Simulation summary

## zinc-blende CdTe (F$\bar{4}$3m), Bi on the Cd site
DD-RSH-CAM results
shortest Bi–Te bond length, q = +1: 2.96 Å
bismuth displacement from the lattice site in the +1 charge state: 0.15 Å
shortest Bi–Te bond length, q = 0: 2.94 Å
bismuth displacement from the lattice site in the 0 charge state: 1.01 Å